| Crystal | Symmetry | Functional | Result |
|---|---|---|---|
| Cl<sub>4</sub>CuKLi<sub>2</sub> | I-42m, tetragonal | r2SCAN+rVV10 | volumetric mass density 2.50 g/cc; formation energy ΔE<sub>cp</sub> relative to the most competing phases 71 meV atom⁻¹; cohesive energy E<sub>c</sub> 3.42 eV atom⁻¹ |
| B<sub>4</sub>C<sub>2</sub>Lu<sub>2</sub>O<sub>12</sub> | C2, monoclinic | DFT-r2SCAN | high-frequency dielectric constant ε<sub>∞</sub> (r2SCAN) 2.80 |